First-principles data

[PBE0-D3(BJ)//ωB97X-D3(BJ)] V(OH)₂ + O⁺ + 2e⁻ channel in the electron ionization of gas-phase VO(OH)₂ (remark: not checked against measurements): thermodynamic energy threshold E_thr at 0 K = 19.56 eV
[ωB97X-D3(BJ)] gaseous Co(NH2)⁻, quartet, anion of: amidocobalt: zero point energy (ZPE) = 0.620 eV
[DFT-r2SCAN] an O vacancy near the interface of Si4O5N2 on Si(001), 4.7 Å into the amorphous Si4O5N2 from interface 1, total charge 0, reaction: among the atoms of Si-Si + H2O, a step that breaks O-H and forms Si-H (remark: one path at one site in one model; a more direct path may be much lower; may include a change elsewhere in the stack; only H's modes are counted, with one too many at the saddle; not checked against measurements): change in forward barrier height due to zero-point energy, for hydrogen = -0.033 eV, ΔZPE of the forward barrier for D = -0.024 eV, zero-point energy correction to the reverse barrier for hydrogen = 0.038 eV, ΔE_ZPE,rev (D) = 0.027 eV, ZPE correction to ΔE_rxn with ordinary hydrogen (protium) = -0.071 eV, zero-point vibrational energy (ZPVE) correction to the energy of reaction, deuterium case = -0.050 eV
[ωB97M-V//ωB97X-D3(BJ)] gas-phase fragmentation of the MoS₃⁻ anion to S⁻ and neutral MoS₂ (remark: not checked against measurements; unsure, as CCSD(T) disagrees): dissociation energy at 0 K = 5.54 eV
[r²SCAN-D4//ωB97X-D3(BJ)] gas-phase dissociation Ta(NtBu)(NEt2)2 → Ta(NtBu)(NEt2) + NEt2 (remark: not checked against measurements): bond dissociation energy (BDE) at 0 K = 3.92 eV
[binary-encounter-Bethe (BEB) theory on Hartree-Fock orbitals with an ωB97M-V threshold] gaseous MgCp(NHMe), name: (cyclopentadienyl)(methylamido)magnesium (remark: not checked against measurements): total ionisation cross section σ_ion for 50 eV electrons = 18.2 Å², total ionisation cross section σ_ion for 70 eV electrons = 19.0 Å², total ionisation cross section σ_ion for 100 eV electrons = 18.3 Å², total ionisation cross section σ_ion for 200 eV electrons = 14.3 Å², total ionisation cross section σ_ion for 500 eV electrons = 8.29 Å², total ionisation cross section σ_ion for 1000 eV electrons = 5.00 Å²
[LAK] TaPt₃ (No. 59), r2SCAN-optimized geometry with lattice parameters a < c < b: ρ₀λ product along a (constant mean free path approximation) = 12.9 ×10⁻¹⁶ Ω m², product of bulk resistivity and electron mean free path for current along b, with constant mean free path = 13.2 ×10⁻¹⁶ Ω m², c-axis ρ₀λ figure of merit in the constant-mean-free-path approximation = 29.9 ×10⁻¹⁶ Ω m², ρλ product (constant mean free path, from the direction-averaged conductivity) = 16.1 ×10⁻¹⁶ Ω m²
[r²SCAN-D4//ωB97X-D3(BJ)] reaction RuHF₂(g) + e⁻ → RuHF⁺(g) + F(g) + 2e⁻ (remark: not checked against measurements): thermodynamic energy threshold E_thr at 0 K = 13.88 eV
[r²SCAN ΔSCF] amorphous In-Ga-Zn-O (In:Ga:Zn = 1:3:2), O atom (neighbours Ga at 1.83 Å (which has 4 O), Ga at 1.87 Å (4 O), In at 2.30 Å (6 O)), quenched, defect-free, sample ID 3 (remark: not checked against measurements; a learned potential made the glass): O 1s core-level shift (CLS) from the mean O binding energy in the pristine film = 0.08 eV
[HSE06 (partly with r²SCAN force constants) + T-matrix and Boltzmann transport] monoclinic gallium sesquioxide, O-site P, 3-fold O site (bonded to 2 tetrahedral Ga), q = -1, off-site P, without phonon–carrier scattering, defect density 1e20 cm⁻³ (remark: the same calculation in r2SCAN missed its lab check on dopants that give free carriers; the defect's scattering is probably a little low): ⟨τph-def⁻¹⟩ at 1.5 THz = 12 ns⁻¹, ⟨τph-def⁻¹⟩ at 2 THz = 82 ns⁻¹, ⟨τph-def⁻¹⟩ at 3 THz = 120 ns⁻¹, ⟨τph-def⁻¹⟩ at 4 THz = 110 ns⁻¹, ⟨τph-def⁻¹⟩ at 6 THz = 97 ns⁻¹
[HSE06+rVV10 on r²SCAN+rVV10 geometries] one bismuth atom on an unsupported 1T-ZrS₂ monolayer with two sulfur vacancies, one on each side, at the closest possible distance (remark: the same calculation in r2SCAN+rVV10 missed its lab check; may not be converged; the empty opening is metastable): adsorption energy at the most stable site, relative to the isolated atom (positive = bound) = 3.77 eV, penetration transition-state energy vs. free atom = -1.84 eV, energy at the global minimum site vs. adatom on the pristine sheet = -3.21 eV, energy change from an adatom on the pristine sheet to the transition state for crossing the sheet = -1.27 eV
[r²SCAN+rVV10] wurtzite GaN with 8.33% Ca and 8.33% Zr on the cation sublattice, (0001) film, in-plane biaxial strain +2%, a single quasi-random Ga₄₀Ca₄Zr₄N₄₈ configuration (remark: not checked against measurements): electromechanical coupling coefficient k_t² = 7.0 %
[r²SCAN+rVV10] single indium atom on the (110) face of molybdenum: shortest distance to an Mo atom at the most stable adsorption site = 2.78 Å, adatom height at the lowest-energy site, relative to the outermost atom of the clean surface = 2.23 Å, Bader partial charge at the energetically preferred site = 0.03 e, adatom local spin magnetic moment, magnitude, by Hirshfeld analysis at the energetically most favourable site = 0.00 μ_B
[rev-vdW-DF2] solid Ca(hmds)2(tmeda), hypothetical molecular crystal built by substitution into the Sr analogue's structure, C2/c, 2 f.u. per primitive cell: mean Ca-N bond length = 2.451 Å, shortest intermolecular d(H···H) = 2.18 Å, smallest intermolecular C–H separation = 2.97 Å, shortest intermolecular d(C···C) = 3.79 Å
[rev-vdW-DF2 on r²SCAN+rVV10 geometries] vitreous Sc₂O₃, reaction Sc-O + H2O → Sc-OH + H-O of one molecule with one Sc-O bond, lowest among the bonds of this kind examined (remark: the same calculation in r2SCAN+rVV10 missed its lab check on reaction energies; a learned potential made the glass; the search is unsure in glasses with a metal; the attacked bond doesn't fully break): net reaction energy E_rxn (reference: molecule in vacuum and empty glass matrix, negative values favorable) = -0.70 eV
[rev-vdW-DF2 on r²SCAN+rVV10 geometries] one Au adatom on freestanding perfect 1H-MoS₂ monolayer with the in-plane lattice expanded by 6% biaxially (remark: not checked against measurements): Eb for penetration through the sheet, from the landing site = 1.80 eV
[CCSD(T)//ωB97X-D3(BJ)] gas-phase dissociation MgH(OMe) → Mg(OMe) + H (remark: not checked against measurements): bond dissociation energy (BDE) at 0 K = 2.97 eV
[PBE0-D3(BJ)//ωB97X-D3(BJ)] gas-phase dissociative electron attachment e⁻ + Si(OH)2(OEt)2 → Si(OH)2(OEt) + OEt⁻ (remark: not checked against measurements): thermodynamic energy threshold E_thr at 0 K = 3.52 eV
[r²SCAN+rVV10//rev-vdW-DF2] H-transfer step from adsorbed CH₂CC to the Ir(211) surface, CH₂CC* → CHCC* + H* (remark: not checked against measurements): energy of reaction with all species adsorbed separately = 0.26 eV
[ωB97M-V/SMD//B3LYP-D4 with no outer waters] [Ru(NO₂)(H₂O)₅]²⁺ in aqueous solution, octahedral, doublet, ligand bound by 1 N; ligand, in any protonation state: nitrite: IAO charge on Ru = 1.34 e, partial charge of the coordinated NO₂ group in the intrinsic atomic orbital basis = -0.56 e, average IAO charge per water ligand = 0.24 e, IAO charge on the most positive H = 0.460 e, spin population ρs(Ru) = 0.94
[RPBE] Bi_4 cluster adsorbed on Ti(0001), putative global minimum, unreacted with the surface (remark: the same calculation in r2SCAN+rVV10 missed its lab check; the slab's magnetism may be an artefact): island binding energy per atom with respect to well-separated adatoms (> 0 if bound) = 0.00 eV, detachment energy of one atom to an isolated adatom = -0.10 eV, mean adsorption energy per atom relative to free atoms (positive = exothermic) = 3.60 eV, energy cost of dividing into two surface-bound clusters with 2 and 2 atoms = -0.08 eV
[DFT-r2SCAN] amorphous In-Ga-Zn-O (In:Ga:Zn = 4:2:3), Zn atom (bonded to 4 O; 2.66 Å from the defect) at interstitial H (charge -1; as a hydroxyl; nearest metals Zn at 2.7 Å, Ga at 2.7 Å, Zn at 2.7 Å, In at 2.8 Å and In at 3.0 Å) (remark: such values missed their lab check; a learned potential made the glass; metals trap two of the electrons, and in HSE06 such forms are almost never as stable as charge +1; includes a lasting rearrangement of the glass): C_Q (e²qQ/h) of ⁶⁷Zn = 25.6 MHz, EFG asymmetry parameter η = 0.34
[ωB97M-V/SMD//B3LYP-D4 with no outer waters] uncharged aqueous species [Ru(C₆H₄O₂)(H₂O)₄], octahedral, singlet, ligand bound by 2 phenolic O; ligand, in any protonation state: catecholate: IAO charge on Ru = 0.87 e, intrinsic atomic orbital charge on the catecholate ligand = -1.45 e, average IAO charge per water ligand = 0.15 e, IAO charge on the most positive H = 0.431 e
[rev-vdW-DF2] reaction Co(iPr-dad)2(g) + 2 SiH2Cl2(g) → CoSi2(s) + 2 CH3CN(g) + 5 C2H2(g) + 2 HCN(g) + 7 H2(g) + 4 HCl(g), iPr-dad: 1,4-diisopropyl-1,4-diazabutadiene (remark: this method missed its lab check, putting depositions too far uphill): reaction energy from total electronic energies = 21.11 eV, Gibbs reaction energy at 200 °C, all gases at 1 bar each = 6.93 eV, Gibbs reaction energy at 300 °C, all gases at 1 bar each = 4.47 eV, Gibbs reaction energy at 400 °C, all gases at 1 bar each = 1.99 eV
[DFT-r2SCAN] Hf3Ir5B2 (P4/mbm), r2SCAN structure: specific Sharvin conductance, (001) plane = 0.914 ×10¹⁵ S/m², specific Sharvin conductance, (100) plane = 0.0742 ×10¹⁵ S/m², specific Sharvin conductance, (110) plane = 0.0724 ×10¹⁵ S/m², specific Sharvin conductance, (101) plane = 0.859 ×10¹⁵ S/m², specific Sharvin conductance, (111) plane = 0.812 ×10¹⁵ S/m²
[r²SCAN+rVV10 on rescaled rev-vdW-DF2 geometries] single I-for-Al substitution in the surface plane of IrAl(110) with mixed Al/Ir termination, iodine relaxes away from the ideal site (remark: the same calculation in rev-vdW-DF2 missed its lab check on pure metals): I_Al defect formation energy with chemical potentials fixed by gas-phase HI minus ½ H₂ for I and the elemental solid for Al = 1.17 eV, ΔE_seg (this site minus the equivalent site at 4.4 Å depth) = -7.07 eV
[optB88-vdW//rev-vdW-DF2] dissociation step MoO(NH₂)(ad) → MoO(ad) + NH₂(ad) on β-Mo₂N(001) with mixed Mo/N termination (remark: this method puts whole depositions too far uphill): energy of reaction with all species adsorbed separately = 1.14 eV
[HSE06 on r²SCAN geometries] additional Cu atom dissolved in a-SiC:H (42% H), energetically preferred site of each cell, arithmetic mean over cells (remark: not checked against measurements; the glass is a bond-switching model): donor level (0/+) above Ev = 1.57 eV, acceptor level (-/0) above Ev = 1.81 eV
[PBE0-D3(BJ)/SMD//B3LYP-D4] aqueous cleavage of the Si-O bond of SiF2-O in the ring SiF2O(SiH2O)3 (a cluster model of SiO2) by water, +3 explicit H2O, pure H2O, associative (remark: this method missed its lab check; the change with temperature is unreliable): log10 of the per-bond transition state theory rate in s⁻¹ at 80 °C in pure H2O = 4.4, log10 of the per-bond transition state theory rate in s⁻¹ at 160 °C in pure H2O = 4.3
[HSE06-D3(BJ)//r²SCAN+rVV10] amorphous InGaZnO₄ with 6.9 OH/nm², reaction [C6H6N]* + HfCl4 → Cl* + [C6H6N]HfCl3 at a full inhibitor layer of aniline (bound by aniline + OH* → C6H6N* + H2O; 4.3 per nm²), less one molecule per cell,, 1.16 nm² periodic slab model (remark: not checked against measurements; one patch of a glass that a learned potential made; the slab has a lower form): energy change of reaction from isolated reactants to adsorbed products = -0.69 eV
[r²SCAN+rVV10] OH-terminated α-cristobalite SiO₂(101), 4.9 single SiOH/nm², reaction O-Hf(C5H5)(NMe2)2* + H2S → O-Hf(C5H5)(NMe2)(SH)* + HNMe2 (co-reactant's ligand exchange; following O-H* + HfCp(NMe2)3 → O-Hf(C5H5)(NMe2)2* + HNMe2; the grafted Hf is bonded to one O of the surface), 1.63 nm² simulation cell (remark: this method missed its lab check on barriers; a lower path may exist): barrier height referenced to the adsorbed state = 0.64 eV, apparent activation energy (TS relative to the separated reactants) = 0.19 eV, reverse activation energy from the adsorbed products = 0.88 eV
[transition-state theory on r²SCAN+rVV10] clean (111) surface of copper, reaction C2H5* + H2O → C2H6 + OH* at a full inhibitor layer of iodoethane (bound by EtI → C2H5* + I*; 2.7 per nm²), 1.48 nm² slab cell, gas phase at 10 Pa (remark: this method missed its lab check on layers' densities and losses): Arrhenius activation energy for reaction from the adsorbed state (250 °C) = 0.46 eV, log10(ν / s⁻¹) of the reaction out of the adsorbed state at 250 °C = 12.5, log10 of the forward rate constant from the adsorbed state (s⁻¹) at 250 °C = 8.1, log kb (base 10, backward reaction, s⁻¹) at 250 °C = -3.3, kB T² d ln k_des/dT for the gaseous product at 250 °C = 0.28 eV, lg(A/s⁻¹), desorption of the gaseous product, T = 250 °C = 14.1